First-principles data

| formula | space group | method | energy of formation [eV/atom] |
|---|---|---|---|
| Ba5Ga5Cd | P-6m2 | PET-OMAD-S (machine-learned potential) | -0.39 |